Calculated properties

Calculations on CuZnCr4S8 (F-43m) with r2SCAN yield a rms displacement along one axis at 0 K (Cu) of 0.046 Å, a rms displacement along one axis at 0 K (Zn) of 0.045 Å, a rms displacement along one axis at 0 K (Cr) of 0.043 Å and a rms displacement along one axis at 0 K (S) of 0.048 Å.
With r2SCAN, we obtain for YAgCr2O8 (I-4) a rms displacement along one axis at 0 K (Ag) of 0.044 Å, a rms displacement along one axis at 0 K (Y) of 0.038 Å, a rms displacement along one axis at 0 K (Cr) of 0.039 Å and a rms displacement along one axis at 0 K (O) of 0.061 Å.
With r2SCAN+rVV10, we obtain for monoclinic gallium telluride (C2/m) a rms displacement along one axis at 0 K (Ga) of 0.047 Å and a rms displacement along one axis at 0 K (Te) of 0.041 Å.
Calculations on Sr2BiRuO6 (P21/c) with r2SCAN yield a rms displacement along one axis at 0 K (Sr) of 0.043 Å, a rms displacement along one axis at 0 K (Bi) of 0.032 Å, a rms displacement along one axis at 0 K (Ru) of 0.031 Å and a rms displacement along one axis at 0 K (O) of 0.064 Å.
With r2SCAN+rVV10, we obtain for BaMnSiSe4 (P21/m) a rms displacement along one axis at 0 K (Ba) of 0.043 Å, a rms displacement along one axis at 0 K (Mn) of 0.055 Å, a rms displacement along one axis at 0 K (Si) of 0.049 Å and a rms displacement along one axis at 0 K (Se) of 0.048 Å.
With r2SCAN, we obtain for Cu3Mg2SbO6 (R-3c) a rms displacement along one axis at 0 K (Cu) of 0.049 Å, a rms displacement along one axis at 0 K (Mg) of 0.050 Å, a rms displacement along one axis at 0 K (Sb) of 0.029 Å and a rms displacement along one axis at 0 K (O) of 0.051 Å.
With r2SCAN+rVV10, we obtain for La2Te4SeS (Amm2) a rms displacement along one axis at 0 K (La) of 0.037 Å, a rms displacement along one axis at 0 K (Te) of 0.039 Å, a rms displacement along one axis at 0 K (Se) of 0.042 Å and a rms displacement along one axis at 0 K (S) of 0.055 Å.
Calculations on purple gold (AuAl2) with r2SCAN yield a rms displacement along one axis at 0 K (Au) of 0.031 Å and a rms displacement along one axis at 0 K (Al) of 0.052 Å.
Calculations on Cs2NaVF6 (C2/m) with r2SCAN+U yield a rms displacement along one axis at 0 K (Cs) of 0.046 Å, a rms displacement along one axis at 0 K (Na) of 0.063 Å, a rms displacement along one axis at 0 K (V) of 0.042 Å and a rms displacement along one axis at 0 K (F) of 0.070 Å.
With r2SCAN, we obtain for BaPd2O3 (I41/amd) a rms displacement along one axis at 0 K (Ba) of 0.041 Å, a rms displacement along one axis at 0 K (Pd) of 0.034 Å and a rms displacement along one axis at 0 K (O) of 0.060 Å.
Calculations on FeB-type hafnium monoboride (Pnma) with r2SCAN yield a rms displacement along one axis at 0 K (Hf) of 0.026 Å and a rms displacement along one axis at 0 K (B) of 0.056 Å.
With r2SCAN, we obtain for orthorhombic perovskite barium hafnium sulfide a rms displacement along one axis at 0 K (Ba) of 0.043 Å, a rms displacement along one axis at 0 K (Hf) of 0.033 Å and a rms displacement along one axis at 0 K (S) of 0.055 Å.